First-principles data

* Σ7 (321)[-111] symmetric tilt grain boundary in fcc Cu, elongated normal to the grain boundary at 0 K with transverse dimensions constrained, 50-site bicrystal of least width 4.4 Å, boundaries separated by 12 Å, 450 eV plane-wave cutoff, strain based on the clean bicrystal's length, positive values tensile: RPBE (remark: not fully relaxed) σ$_n$ at ε = 15.75% 8.6 GPa, σ$_n$ at ε = 16.5% 8.5 GPa, σ$_n$ at ε = 18% 8.1 GPa, σ$_n$ at ε = 21% 8.6 GPa, σ$_n$ at ε = 24% 8.2 GPa